Computed values

Within PW91, a (0001) slab of Sn₃Bi₂ (space group #164) (t_film = 21.0 Å) (remark: doubtful: it includes the strain energy of another functional's geometry) is found to have a surface energy of 0.2 J/m².
The (100) surface of HfCoNiSi2 (space group I-4m2) (7.4 Å film) was studied in SevenNet-l3i5 (machine-learned potential) (remark: doubtful: the cells may differ in a second way, such as a distortion that only some of them made, so their differences needn't come from the stated change), where its surface energy equals 1.9 J/m².
Within SevenNet-l3i5 (machine-learned potential), a (010) slab of HfZrO₄ (space group #59) (t_film = 7.2 Å) is found to have a surface energy of 0.9 J/m².
Within r2SCAN+D3(BJ), a (101) slab of θ-Al₂Cu (t_film = 9.4 Å) (remark: doubtful: it includes the strain energy of another functional's geometry) is found to have a surface energy of 1.5 J/m².